DFT results

r2SCAN+U+rVV10 gives Na2TiCl6 (space group P-3m1) (temperature: 300) a lattice thermal conductivity in its best direction at 300 K by the Boltzmann equation in r2SCAN+U of 0.96 W/(m K), a mean lattice thermal conductivity with one isotope of each element at 300 K by the Boltzmann equation in r2SCAN+U of 0.95 W/(m K), a share of the heat-carrying phonons' scattering that is by four-phonon collisions at 300 K by the Boltzmann equation in r2SCAN+U of 19.0 %, a free path beyond which half of the heat is carried at 300 K by the Boltzmann equation in r2SCAN+U of 9.0 nm, a lattice thermal conductivity along a at 300 K by the Boltzmann equation in r2SCAN+U of 0.96 W/(m K) and a lattice thermal conductivity along b at 300 K by the Boltzmann equation in r2SCAN+U of 0.96 W/(m K). r2SCAN+U predicts that CuO (space group P42/mmc) (temperature: 300) (remark: without scattering by spins) has a lattice thermal conductivity in its best direction at 300 K by the Boltzmann equation in r2SCAN+U of 68.66 W/(m K), a mean lattice thermal conductivity with one isotope of each element at 300 K by the Boltzmann equation in r2SCAN+U of 58.31 W/(m K), a lattice thermal conductivity along a at 300 K by the Boltzmann equation in r2SCAN+U of 68.66 W/(m K), a lattice thermal conductivity along b at 300 K by the Boltzmann equation in r2SCAN+U of 68.66 W/(m K) and a lattice thermal conductivity along c at 300 K by the Boltzmann equation in r2SCAN+U of 32.59 W/(m K). In the lab, CuO (C2/c) shows a thermal conductivity of 17.7 W/(m K) (ceramic, 310.9 K) and a thermal conductivity of 17.7 W/(m K) (ceramic, 311 K, bulk density 6.76 g/cm3). r2SCAN+U predicts that MgNiO3 (space group R-3) (temperature: 300) has a lattice thermal conductivity in its best direction at 300 K by the Boltzmann equation in r2SCAN+U of 27.34 W/(m K), a mean lattice thermal conductivity with one isotope of each element at 300 K by the Boltzmann equation in r2SCAN+U of 25.17 W/(m K), a share of the heat-carrying phonons' scattering that is by four-phonon collisions at 300 K by the Boltzmann equation in r2SCAN+U of 3.4 %, a free path beyond which half of the heat is carried at 300 K by the Boltzmann equation in r2SCAN+U of 60.3 nm, a lattice thermal conductivity along a at 300 K by the Boltzmann equation in r2SCAN+U of 27.34 W/(m K) and a lattice thermal conductivity along b at 300 K by the Boltzmann equation in r2SCAN+U of 27.34 W/(m K).